DFT results

compound  theory  remark  result
MoSSe/WSi2N4 vdW heterojunction  HSE06 with r2SCAN's spin-orbit shift  -  calculated band gap of WSi2N4 2.730 eV; calculated band gap of MoSSe 1.938 eV
Mo0.75W0.25Se2/MoSTe vdW heterojunction  HSE06 with r2SCAN's spin-orbit shift  -  calculated band gap of MoSTe 1.490 eV; calculated band gap of Mo0.75W0.25Se2 1.776 eV
Mo0.75W0.25Se2/PtSe2 vdW heterojunction  HSE06 with r2SCAN's spin-orbit shift  -  calculated band gap of PtSe2 1.741 eV; calculated band gap of Mo0.75W0.25Se2 1.776 eV
PtSeTe/In2Se3-oct vdW heterojunction  HSE06 with r2SCAN's spin-orbit shift  unreliable, as it has next to no gap  calculated band gap of In2Se3-oct 1.504 eV; calculated band gap of PtSeTe 1.131 eV
Mo0.25W0.75Te2 on WSeS  HSE06 with r2SCAN's spin-orbit shift  -  calculated band gap of WSeS 1.904 eV; calculated band gap of Mo0.25W0.75Te2 1.223 eV
WSeTe/MoTe2 vdW heterojunction  HSE06 with r2SCAN's spin-orbit shift  -  calculated band gap of MoTe2 1.367 eV; calculated band gap of WSeTe 1.493 eV
WTeS/PdSe2 vdW heterojunction  HSE06 with r2SCAN's spin-orbit shift  -  calculated band gap of PdSe2 2.252 eV; calculated band gap of WTeS 1.649 eV
PtSe2/ZrNI vdW heterojunction  HSE06 with r2SCAN's spin-orbit shift  -  calculated band gap of ZrNI 1.168 eV; calculated band gap of PtSe2 1.741 eV
PdS2/InSe vdW heterojunction  HSE06 with r2SCAN's spin-orbit shift  -  calculated band gap of InSe 2.388 eV; calculated band gap of PdS2 2.214 eV
Sb2Te2Se on PtSTe  HSE06 with r2SCAN's spin-orbit shift  -  calculated band gap of PtSTe 1.230 eV; calculated band gap of Sb2Te2Se 0.762 eV
HfS3/MoSTe vdW heterojunction  HSE06 with r2SCAN's spin-orbit shift  unreliable, as it has next to no gap  calculated band gap of MoSTe 1.490 eV; calculated band gap of HfS3 1.937 eV
Mo0.5W0.5Se2/GaS vdW heterojunction  HSE06 with r2SCAN's spin-orbit shift  -  calculated band gap of GaS 3.297 eV; calculated band gap of Mo0.5W0.5Se2 1.759 eV